{"formula": "ScSi₂", "sg": "Cmcm, #63", "xc": "DFT (r2SCAN)", "ΔH_f [eV atom⁻¹]": -0.51}
{"formula": "MgV₃P₄O₁₄", "sg": "P2₁/c, #14", "xc": "hybrid DFT (HSE06)", "theoretical direct band gap [eV]": 3.62}